LAK on r2SCAN geometries run on amorphous multicomponent oxide with In, Ga and Zn cations in a mole ratio of 2:2:1, O atom (bonded to 1 In and 2 Ga at 1.86 to 2.18 Å), defect-free, quenched sample 6 (remark: such values missed their lab check; a learned potential made the glass; the sign means little, as η is near 1) finished: ¹⁷O quadrupole coupling constant (C_Q) = 3.34 MHz